Simulation summary

1. Ra2PtPuO6 (No. 225): r2SCAN+U E_form -2.56 eV/atom
2. NaAg2Cd4 (No. 139): r2SCAN meta-GGA E_form -0.08 eV/atom
3. Ag3Au12Zn (P4/mmm): r2SCAN meta-GGA E_form -0.08 eV/atom
4. Sr3Pd2Au2Sn4 (No. 71): r2SCAN meta-GGA E_form -0.75 eV/atom
5. LaMgAg2 (No. 225): r2SCAN meta-GGA E_form -0.25 eV/atom
6. YSc3Au2 (No. 26): r2SCAN meta-GGA E_form -0.71 eV/atom
7. Ti8MnPd3 (P4/mmm): r2SCAN meta-GGA E_form -0.34 eV/atom
8. Ti2RuZn (P4/mmm): r2SCAN meta-GGA E_form -0.51 eV/atom